Formula, Symmetry, Functional, Lowest optical phonon at the zone centre (negative if imaginary) [cm⁻¹]
Ag1 Rh2 Si1, P4/mmm, MACE-MPA-0 (machine-learned potential), 84.75
TiMo8, C2/m, DFT-PBEsol, 178.9
Ge2 Mg1 Ru2, I4/mmm, PET-OMAD-S (machine-learned potential), 120.0
Hf1 N4 Ti1 Zr2, P4mm, DFT-PBEsol, 120.4
Ir1 K1 S2, R-3m, MACE-MPA-0 (machine-learned potential), 99.78
Hf1 P2 Sc2, P4/mbm, MACE-MPA-0 (machine-learned potential), 78.82
Cr1 Ir1 Ti1 Zn1, F-43m, MACE-MPA-0 (machine-learned potential), 164.6
Nb5 Ru6 Ta1, Immm, MACE-MPA-0 (machine-learned potential), 80.24
WPt3Ni, C2/c, DFT-PBEsol, 64.66
PdNiIn3, P-3m1, DFT-PBEsol, 56.34
Ca1 Ir1 La2, R-3m, DFT (r2SCAN), 45.05
Cu6 Pt1, I4/mmm, DFT-PBEsol, 78.48
Al3 Mg3 Rh1 Si2, P-62m, PET-MAD-S 1.6 (machine-learned potential), 162.1
F1 Mn1 S5, P1, rVV10, 44.77
Ca2 Ir3 V1, P63/mmc, PET-OMAD-S (machine-learned potential), 66.89
Ag5 Hf1 Mg4, P4/mmm, SevenNet-l3i5 (machine-learned potential), 37.13